Q: What does r²SCAN+rVV10 give for K2CdHfSe4 [P2/m]?
A: The theoretical band gap is 1.00 eV.

Task: estimate the r²SCAN+U result for Sr2Mo2O5N [Pmmm].
Answer: formation enthalpy -2.25 eV atom⁻¹